{"compound": "cubic rhodium aluminide", "space_group": "Pm-3m", "system": "V_Al–I complex, I coordinated by 8 Rh and 6 Al", "method": "r²SCAN", "d_min(I-Rh) [Å]": 2.69, "d_min(I-Al) [Å]": 3.04, "off-center displacement of I from the vacancy at the nearest ideal Al site [Å]": 0.00}